DFT results

Pr2RuIrSi2 (P-4m2), (001) surface by RPBE => E_ads(H) from RPBE -0.106 eV, RPBE E_ad(CO) -1.06 eV, H adsorption energy minus CO adsorption energy (RPBE) 0.95 eV